La2InSn [Amm2, #38] / r2SCAN / enthalpy of formation -0.82 eV/atom
Li2Pr2Ge3 [Cmcm] / r2SCAN / real part ε1 of the complex permittivity for 633 nm light 10 / dielectric loss factor ε″ at 633 nm wavelength 19
YFe2P2 [I4/mmm] / r2SCAN (remark: metallic, and in good metals electrons carry most of the heat) / B/G 0.95 / compressional wave velocity 6.42 km/s / shear-wave speed cs 4.25 km/s / average sound velocity 4.65 km/s / ΘD 575 K / minimum lattice thermal conductivity 1.4 W/m·K
BiCu2InSe4 [I-42m, #121] / r2SCAN+rVV10 / enthalpy of formation -0.34 eV/atom
Ni4IrSn [C2/m, #12] / r2SCAN / main component Vzz of the EFG tensor at Sn 5.47 ×10²¹ V/m² / Sn-site field-gradient asymmetry parameter 0.04
Y3Ni2Ga4 [C2/m] / r2SCAN / L* value 76 / CIELAB a* 3 / yellowness (b*) 4 / chroma (C*ab) 5
Sc3AuGa2 [P4/mmm, #123] / r2SCAN / width of the photon-energy range with hyperbolic dispersion 0.00 eV / avg. Im ε_inter for λ from 800 to 2500 nm 37
PdV4S8 [I-4m2, #119] / r2SCAN / calculated band gap 0.00 eV